compound & case & method & remark & result \\
\hline
β-Si3N4(0001) with 6.0 OH and 6.0 NH per nm², carrying the product of O-H* + Mo(MeCp)(CO)2(NO) → O-Mo(CO)2(NO)* + MeCpH & H2 adsorbed, cell footprint 1.50 nm² & transition-state theory on ωB97M-V//r2SCAN+rVV10 & not checked against measurements; the precursor's own reaction is doubtful; the slab has a lower form & 150 °C rate constant for desorption as the intact molecule, as log10(k/s⁻¹) 12.7 \\
a-Al$_{2}$O$_{3}$ (7.2 OH/nm²) & MoO2Cl2 adsorbed on a full inhibitor layer of trimethoxy(phenyl)silane (bound by SiPh(OMe)3 + H* → SiC8H11O2* + CH4O; 1.8 per nm²), less one molecule per cell,, cell footprint 1.11 nm² & ωB97M-V//r2SCAN+rVV10 & not checked against measurements; includes a rearrangement of the surface; one patch of a glass that a learned potential made; the slab has a lower form & ΔE$_{ads}$ for the molecularly adsorbed state (negative = stable) -1.49 eV \\
a-HfO$_{2}$ (6.7 OH/nm²) & reaction O-H* + Mo(NMe2)4 → O-Mo(NMe2)3* + HNMe2 (Mo(NMe2)4 = tetrakis(dimethylamido)molybdenum), 1.19 nm² supercell, gas pressure 10 Pa & transition-state theory on r2SCAN+rVV10 & this method missed its lab check on sticking probabilities; a spin crossing wasn't calculated; a structure isn't fully relaxed; its electronic state is in doubt; one patch of a glass that a learned potential made; the path was followed in a higher electronic state & Arrhenius activation energy referenced to the adsorbed state at 250 °C 0.10 eV; log10 of the forward prefactor in s⁻¹ at 250 °C, with the adsorbed state as the initial state 13.2; decadic logarithm of the rate coefficient in s⁻¹ for reaction out of the adsorbed state at 250 °C 12.3 \\
Si(100)-(2×1), with one H on each dimer atom & reaction Si-H* + Ru(tmm)(CO)3 → Si-Ru(CO)3(tmm·H)* (Ru(tmm)(CO)3 = tricarbonyl(trimethylenemethane)ruthenium), 1.18 nm² cell, gas at 10 Pa & transition-state theory on ωB97M-V//r2SCAN+rVV10 & r2SCAN+rVV10 missed its lab check on sticking probabilities; from a constrained structure, not a true saddle; with estimated vibrations & log10 of the rate constant of the reverse reaction in s⁻¹ at 250 °C -14.3; log10 of the reaction probability at 250 °C -17.1 \\
bare W$_{2}$N(001) with the tetragonal β-Mo$_{2}$N structure & reaction Ru(tmm)(CO)3 → C7H5O3Ru* + H* (by C-H scission, on the surface's metal atoms; Ru(tmm)(CO)3 = tricarbonyl(trimethylenemethane)ruthenium), 1.46 nm² supercell, gas pressure 10 Pa & transition-state theory on r2SCAN+rVV10 & this method missed its lab check on sticking probabilities; its electronic state is in doubt; the slab has a lower form & log10 of the rate constant of the reverse reaction in s⁻¹ at 250 °C 4.3 \\
Cu$_{2}$O(100) slab with 5.6 bridge-bonded OH per nm² (native Cu oxide model) & reaction O-H* + HfCl4 → O-HfCl3* + HCl at a full inhibitor layer of bis(dimethylamino)dimethylsilane (bound by SiMe2(NMe2)2 + H* → SiC4H12N* + C2H7N; 1.4 per nm²), less one molecule per cell,, cell footprint 1.43 nm² & HSE06-D3(BJ)//r2SCAN+rVV10 & not checked against measurements; from a constrained structure, not a true saddle; the true top may be higher & transition-state energy relative to the separated reactants -1.27 eV; activation barrier from the adsorbed state 0.74 eV; transition-state energy difference between the inhibited and uninhibited surfaces (inhibited − uninhibited, each at its best site) -0.35 eV \\
hydroxylated rutile-type SnO$_{2}$(110) with 4.7 μ1-OH and 4.7 μ2-OH per nm² & HfCl4 adsorbed on a full inhibitor layer of (dimethylamino)trimethylsilane (bound by SiMe3(NMe2) + H* → SiC3H9* + C2H7N; 2.3 per nm²), less one molecule per cell,, cell footprint 1.29 nm² & r2SCAN+rVV10 & not checked against measurements; sensitive to the slab's thickness & ΔE$_{ads}$ for the molecularly adsorbed state (negative = stable) -1.86 eV \\
clean Cu(111) & tricarbonyl(trimethylenemethane)ruthenium adsorbed on a full inhibitor layer of thiophene (bound by thiophene → C4H3S* + ½ H2; 4.7 per nm²), cell footprint 1.48 nm² & transition-state theory on optB88-vdW//r2SCAN+rVV10 & not checked against measurements; with estimated vibrations & Arrhenius E$_{a}$ for molecular desorption at 250 °C 0.50 eV; 150 °C rate constant for desorption as the intact molecule, as log10(k/s⁻¹) 11.6; 250 °C rate constant for desorption as the intact molecule, as log10(k/s⁻¹) 12.8 \\
bare Rh(111) & reaction Ru(tmm)(CO)3 → C7H5O3Ru* + H* (by C-H scission; Ru(tmm)(CO)3 = tricarbonyl(trimethylenemethane)ruthenium) at a full inhibitor layer of aniline (bound by aniline → C6H6N* + ½ H2; 3.0 per nm²), 0.99 nm² cell & r2SCAN+rVV10 & r2SCAN+rVV10's magnetism here may be an artefact & Bader charge on the reacting C atom in the transition state -0.22 e; Bader charge on the reacting H atom in the transition state 0.01 e \\
(3 OH + 1 H$_{2}$O) per 4 top Ga atoms on GaN(0001) & full inhibitor layer of aniline (bound by aniline + OH* → C6H6N* + H2O), surface cell area 1.05 nm², 2.9 molecules nm⁻² & r2SCAN+rVV10 & sensitive to the site; some protons have moved; the slab has a lower form; this layer may not form & largest pinhole diameter after desorption of the least strongly bound molecule 5.5 angstrom; van der Waals surface coverage 0.71; largest opening diameter 3.7 angstrom; mean height of the topmost atoms of the molecules above the surface 5.0 angstrom \\
clean Ru(0001) & tetrakis(dimethylamido)hafnium adsorbed on a full inhibitor layer of phenol (bound by phenol → C6H5O* + ½ H2; 2.5 per nm²), 1.57 nm² supercell, gas pressure 10 Pa & transition-state theory on rev-vdW-DF2//r2SCAN+rVV10 & not checked against measurements; with estimated vibrations & log10(θ) at adsorption-desorption equilibrium for the intact molecule, 250 °C, reactions ignored -8.9 \\
OH-covered wurtzite CoO(0001) (5.7 bridging OH/nm²) as a model for the native oxide on Co & reaction [C4H9O3P]* + MoO2Cl2 → Cl* + [C4H9O3P]MoO2Cl* at a full inhibitor layer of butylphosphonic acid (bound by BuPO3H2 → PC4H10O3* + H*; 2.8 per nm²), less one molecule per cell,, cell footprint 1.40 nm² & r2SCAN+rVV10 & not checked against measurements; other bonds change too & final-state energy with products adsorbed, relative to reactants at infinite separation -1.84 eV \\
TiN(111) with a full layer of O in the places of the next N, and H on one O in three, carrying the product of O-H* + MoOCl$_{4}$ → O-MoOCl$_{3}$* + HCl & reaction MoOCl3* + H2 → MoHCl3(OH)*, cell footprint 0.93 nm² & r2SCAN+rVV10 & other bonds change too; the precursor's own reaction is doubtful & d$_{TS}$(H–O) of the bond formed in the reaction 1.23 angstrom; d$_{TS}$(Mo–H) of the bond formed in the reaction 1.85 angstrom; H-H distance at the transition state, for a bond that the reaction breaks 1.05 angstrom; TS imaginary frequency (lower bound) 1293 1/cm \\
bare W(110) & reaction Al(iBu)3 → Al(iBu)2* + iBu* (Al(iBu)3 = triisobutylaluminium) at a full inhibitor layer of aniline (bound by aniline → C6H6N* + ½ H2; 2.7 per nm²), 1.48 nm² cell, gas at 10 Pa & transition-state theory on optB88-vdW//r2SCAN+rVV10 & not checked against measurements; an unconfirmed saddle; the product can fall back, so it assumes a further step that takes 1 s; with estimated vibrations & log10 of the net rate per site in s⁻¹ at 150 °C, ignoring competing reactions -34.7; log10 of the net rate per site in s⁻¹ at 250 °C, ignoring competing reactions -28.9; log10 of the net rate per site in s⁻¹ at 350 °C, ignoring competing reactions -26.8 \\
bare Mo(110) & reaction MoO2Cl2 → MoOCl2* + O* at a full inhibitor layer of (dimethylamino)dimethyl(octyl)silane (bound by SiMe2(nOct)(NMe2) → SiC12H28N* + ½ H2; 2.6 per nm²), 1.54 nm² cell, gas at 10 Pa & transition-state theory on optB88-vdW//r2SCAN+rVV10 & not checked against measurements; from a constrained structure, not a true saddle; the top may be a constrained point on the way into the layer; with estimated vibrations & log10 of the reaction probability at 400 °C -1.3 \\
hydroxylated m-ZrO$_{2}$($\bar{1}$11) with 4.5 bridging OH/nm² & reaction [C6H5N]H* + Zr(NMe2)4 → [C6H5N]Zr(NMe2)3* + HNMe2 (Zr(NMe2)4 = tetrakis(dimethylamido)zirconium) at a full inhibitor layer of aniline (bound by aniline + OH* → C6H6N* + H2O; 2.3 per nm²), less one molecule per cell,, 1.33 nm² supercell, gas pressure 10 Pa & transition-state theory on ωB97M-V//r2SCAN+rVV10 & not checked against measurements; with estimated vibrations & log10 of the net rate per site in s⁻¹ at 150 °C, ignoring competing reactions -3.1; log10 of the net rate per site in s⁻¹ at 250 °C, ignoring competing reactions 0.0; log10 of the net rate per site in s⁻¹ at 350 °C, ignoring competing reactions 0.1 \\